First-principles data

| Crystal | Symmetry | Case | Functional | Remark | Result |
|---|---|---|---|---|---|
| Ag2TeSe4 | No. 55 | vanadium-for-Te substitution, sublattice concentration 1/4 | r²SCAN | - | average DOS within approximately ±0.4 eV of the Fermi level 0.322 states/eV per atom; DOS spin polarization near EF 15.83 %; net spin magnetisation per cell 1.287 μ_B; maximum site-projected spin moment 1.804 μ_B |
| V-In-Ga compound VIn3Ga | No. 166 | - | r²SCAN | - | average DOS within approximately ±0.4 eV of the Fermi level 0.509 states/eV per atom; DOS spin polarization near EF -42.92 %; maximum site-projected spin moment 0.954 μ_B; mixing enthalpy with respect to Im-3m VGa4 and Im-3m VIn4 11.40 meV atom⁻¹ |
| Sc2CuSi3 | Fmmm | - | r²SCAN-L | - | average DOS within approximately ±0.4 eV of the Fermi level 0.353 states/eV per atom |
| Sr-Au-Al compound Sr2AuAl7 | No. 99 | neutral native Au interstitial, 40-atom supercell | HSE | - | average DOS within approximately ±0.4 eV of the Fermi level 0.259 states/eV per atom |
| BaPdP | P213 | - | OFR2 | - | average DOS within approximately ±0.4 eV of the Fermi level 0.434 states/eV per atom |
| In7AsSb6 | No. 8 | Sn-for-In substitution (site 7 of 7), sublattice concentration 1/21 | r²SCAN | - | average DOS within approximately ±0.4 eV of the Fermi level 0.108 states/eV per atom |
| BaMg2AgZn | I4mm | - | r²SCAN | - | average DOS within approximately ±0.4 eV of the Fermi level 0.631 states/eV per atom |
| Sr3Ti2O6 | I4/mmm | N substituting for O (next to 1 Ti), 16.7% N | HSE | - | average DOS within approximately ±0.4 eV of the Fermi level 0.151 states/eV per atom |
| Mn2Co21B6 (manganese cobalt boride) | No. 225 | Ni-for-Co substitution (3-fold site), sublattice concentration 1/21 | r²SCAN+rVV10 | - | average DOS within approximately ±0.4 eV of the Fermi level 0.889 states/eV per atom; DOS spin polarization near EF -52.65 %; net spin magnetisation per cell 35.77 μ_B; maximum site-projected spin moment 3.610 μ_B |
| Ni8BC3 | P422 | - | GGA-PBEsol | - | average DOS within approximately ±0.4 eV of the Fermi level 0.548 states/eV per atom; largest normal-mode wavenumber at the simulation cell's Brillouin-zone center 548.9 cm^-1 |
| Mn13Si3 (manganese silicide) | No. 221 | - | GGA-PBEsol | - | average DOS within approximately ±0.4 eV of the Fermi level 1.111 states/eV per atom; DOS spin polarization near EF 33.69 %; maximum site-projected spin moment 2.081 μ_B |
| La2Au4Al3Si | P-4m2 | Zn substituting for Au (site 1 of 3), 1 in 16 | GGA-PBEsol | - | average DOS within approximately ±0.4 eV of the Fermi level 0.484 states/eV per atom |
| Pd-Ni-Cu-Sn compound Pd4NiCuSn2 | No. 47 | neutral Sn-on-Pd antisite defect (site 1 of 3), 32-atom supercell | r²SCAN | - | average DOS within approximately ±0.4 eV of the Fermi level 0.468 states/eV per atom |
| Y-Rh-Sn compound YRh2Sn | No. 194 | neutral Rh-on-Y antisite defect, 32-atom supercell | HSE | - | average DOS within approximately ±0.4 eV of the Fermi level 0.493 states/eV per atom |
| Ag-Cu-Al compound Ag5CuAl4 | No. 6 | Mg-for-Ag substitution (site 4 of 5), sublattice concentration 1/20 | r²SCAN | - | average DOS within approximately ±0.4 eV of the Fermi level 0.246 states/eV per atom |
| Ca2Rh2SnSiN2 | No. 11 | - | r²SCAN+D3(BJ) | - | average DOS within approximately ±0.4 eV of the Fermi level 0.226 states/eV per atom |
| SrAuP | Pmmm | neutral P vacancy, 24-atom cell | WC | - | average DOS within approximately ±0.4 eV of the Fermi level 0.251 states/eV per atom |
| dihafnium sulfide | No. 194 | - | HSE03 | - | average DOS within approximately ±0.4 eV of the Fermi level 0.369 states/eV per atom |
| anti-CdI2-type dititanium monoxide | No. 164 | N-for-O substitution, sublattice concentration 1/9 | GFN1-xTB (tight binding) | - | average DOS within approximately ±0.4 eV of the Fermi level 2.594 states/eV per atom |
| Au7Bi | Fm-3m | - | r²SCAN+rVV10 | - | average DOS within approximately ±0.4 eV of the Fermi level 0.312 states/eV per atom |
| Hf-Pd-Au compound Hf2PdAu3 | No. 99 | - | GGA-PBEsol | - | average DOS within approximately ±0.4 eV of the Fermi level 0.313 states/eV per atom |
| La8SiBi5 | No. 82 | neutral La monovacancy (8-fold site), 28-atom supercell | GGA-PBEsol | - | average DOS within approximately ±0.4 eV of the Fermi level 0.826 states/eV per atom |
| ordered PdIn0.75Al0.25 | No. 146 | neutral N in an interstitial position, 32-atom supercell | vdW-DF-cx | doubtful | average DOS within approximately ±0.4 eV of the Fermi level 0.267 states/eV per atom |
| La-Ag-Sn compound LaAg2Sn | No. 194 | - | r²SCAN+SOC | - | average DOS within approximately ±0.4 eV of the Fermi level 0.578 states/eV per atom |